First-principles data

* one excess Nb atom in hydrogenated a-SiCN at 39 at.% H, in the 0 charge state, mean over the most stable site of each cell: PBEsol on r2SCAN geometries (remark: not checked against measurements; the glass is a bond-switching model) solution energy (against bulk Nb) 2.24 eV, solution energy (against a free Nb atom) -5.46 eV
* SiCl3* + SiCl2* formation from SiCl2SiCl3* on the (210) plane of HfSi with a terminating Si layer (unit cell edges b < c < a): r2SCAN+rVV10//rev-vdW-DF2 (remark: the same calculation in rev-vdW-DF2 missed its lab check; the saddle is mainly another motion than the bond's breaking; further bonds break past the saddle) activation barrier from the adsorbed reactant 1.13 eV
* adsorbate-free W2N(001) (tetragonal, β-Mo2N prototype), ordered monolayer of the carboxylic acid C9H18O2 (R-COOH → RCOO* + ½ H2, R = octyl), surface density 3.64 molecules per nm², 2 in each cell: optB88-vdW on rev-vdW-DF2 geometries (remark: not checked against measurements; the uncoated surface has a lower, rebuilt form) reaction energy per molecule (from the uncoated surface and the gas, negative if favourable) -3.63 eV
* GaN (P63mc), Ca on Ga's site at the perfect basal screw dislocation, Burgers vector 1/3⟨11-20⟩, line along ⟨11-20⟩, core structure: shuffle set, in the middle of a six-membered ring, one defect per 12.7 Å of line: DFT (r2SCAN) distance from Ca to its nearest atom (at the core, charge -1) 2.27 Å, Löwdin charge of Ca (at the core, charge -1) 1.84 e, distance of its best site from the core's centre (charge -1) 1.2 Å, excess Voronoi volume of its best site in the clean core (charge -1) 2.1 %
* protolytic elimination of HF from Nb(NH2)F4 + NH3 to form Nb(NH2)2F3 in the gas phase: PW6B95-D3(BJ)//ωB97X-D3(BJ) (remark: the same calculation in ωB97M-V missed its lab check on transition metals' reaction enthalpies) reaction enthalpy at 298 K 75.4 kJ/mol
* Si2Cl6 adsorbed on Co/Si-terminated CoSi(100) precovered with 1.3 iPr-amd per nm², 1.56 nm² cell, iPr-amd: N,N'-diisopropylacetamidinate: optB88-vdW//rev-vdW-DF2 (remark: the same calculation in rev-vdW-DF2 missed its lab check on clean surfaces) adsorption energy (negative if bound) -1.56 eV
* reaction Co(acac)2* → Co(CH3C(O)CHC(CH2)O)(acac)* + H* on Si-terminated CoSi2(111) precovered with 16.1 Si per nm², 1.49 nm² cell, acac: acetylacetonate: RPBE//rev-vdW-DF2 energy of the transition state relative to the gas-phase reactant 1.31 eV, energy of the transition state less that on the clean surface, both relative to the gas 0.27 eV
* near-interface Si dangling bond (back bonds: 2 Si, 1 O) in HfO2 on Si(001), 0.4 Å into the Si from interface 1, the upper (001) face of Si against HfO2, total charge 0, reaction: Si-H → bare Si + H in a nearby bond: DFT (r2SCAN) (remark: one path at one site in one model; the same calculation in HSE06 missed its lab check) forward barrier 2.73 eV
* the reaction iPr-amd* → CH3CH(CH3)NCCH3* + CH3CH(CH3)N* on Al/Cu-terminated θ-CuAl2(101), iPr-amd: N,N'-diisopropylacetamidinate: harmonic transition-state theory on optB88-vdW//rev-vdW-DF2 (remark: the same calculation in rev-vdW-DF2 missed its lab check on barriers) log10 of the forward rate constant in s⁻¹ (200 °C) 0.7, log10 of the forward rate constant in s⁻¹ (300 °C) 2.6, log10 of the forward rate constant in s⁻¹ (400 °C) 4.0, log10 of the backward rate constant in s⁻¹ (300 °C, per site at unit coverages) -2.4
* H-terminated Ge(111) (one H per surface Ge atom), etch step (*Ge)SiF3 → *GeF + SiF2(g) (SiF2 leaving), 1.25 nm² slab model: HSE06-D3(BJ)//r2SCAN+rVV10 (remark: r2SCAN+rVV10 missed its lab check on barriers; the saddle may be that of another motion) activation barrier 2.83 eV, reverse barrier (from the adsorbed products) 0.13 eV, overall barrier (largest rise from any state to a later one, desorption included) 3.11 eV
* fluorinated m-ZrO2 (001) bearing 7.5 bridge-bonded F per nm², recoil ejection of Zr from the surface, kick along the outward normal to the Zr atom, which has 4 Zr-O and 2 Zr-F bonds to the surface and lies 1.14 Å below the highest atom, 1.07 nm² cell at 0 K, one trajectory after a recoil of 13.94 eV, the departing fragment being the kicked atoms with any ligands that hung on them, less any that have broken away: r2SCAN molecular dynamics magnetic moment within the departing fragment's atomic spheres (at 141.26 fs) 0.00 μB, magnetic moment within the departing fragment's atomic spheres (at 186.18 fs) 0.00 μB, magnetic moment within the departing fragment's atomic spheres (at 235.54 fs) 0.00 μB
* (001)-oriented polar orthorhombic ZrO2 (space group Pca2_1) between short-circuited titanium-terminated TiN(111) electrodes, 8 cation planes thick, rock-salt TiN strained to fit the film, abrupt single-domain model, polarization counted from cubic fluorite, with 1/2 N added for each outermost cation at its top interface, at the bottom electrode: PBEsol on r2SCAN+rVV10 geometries (remark: the same calculation in r2SCAN+rVV10 missed its lab check; a band edge is near the Fermi level in r2SCAN+rVV10, so carriers may spill into the film; electrons in the film probably pin an interface's barrier; includes any change in the interface's bonding) change in the electron barrier on polarization switching (pointing away from the electrode minus toward it) 0.54 eV
* aqueous cleavage of the Si-O bond of Si(OH)3-OC(O)CH3 (a cluster model of deposited SiO2) by HF2⁻, extra explicit waters: 3, etchant: 1 M, mechanism: associative: ωB97M-V/SMD//B3LYP-D4 (remark: this method missed its lab check; the change with temperature is unreliable) Gibbs energy barrier at 80 °C (largest rise from the reactants or any minimum reached first) 34.8 kJ/mol, log10 of the Eyring rate per bond in s⁻¹ (80 °C, 1 mol/L of etchant) 7.7
* 4H-SiC, Ge-B pair (Ge(Si)–B(Si)), 4H polytype, charge -1, on the Si site with 4 C at 1.89 to 1.90 Å, atom: B with 4 C at 1.74 to 1.79 Å, part of the defect: r2SCAN ΔSCF (remark: such values missed their lab check, which had only other elements) core-level B 1s binding-energy shift (relative to B on Si's site at charge -1) -0.03 eV, initial-state part of the B 1s shift (relative to B on Si's site at charge -1) -0.05 eV, final-state (screening) part of the B 1s shift (relative to B on Si's site at charge -1) 0.02 eV
* alpha-Al2O3 (No. 167), Na-on-Al substitution (Na(Al)), charge 0, spin 1, about C1 symmetry, nucleus: O with 4 Al at 1.87 to 2.03 Å, 2.18 Å from the atom with the most spin: hybrid DFT (HSE06) isotropic ¹⁷O hyperfine coupling a -25.4 MHz, axial ¹⁷O hyperfine coupling b (A∥ = a + 2b) -23.4 MHz, quadrupole coupling eQVzz/h of ¹⁷O -4.96 MHz, field-gradient asymmetry η 0.73, net spin on the atom (in its Voronoi cell) 0.277 electrons, net s spin on the atom (in its PAW sphere) 0.008 electrons
* HCOOH adsorbed on Ru(10-15) precovered with 1.8 (Cp) per nm², 1.69 nm² cell: optB88-vdW//rev-vdW-DF2 (remark: the same calculation in rev-vdW-DF2 missed its lab check on clean surfaces) adsorption energy (negative if bound) -1.22 eV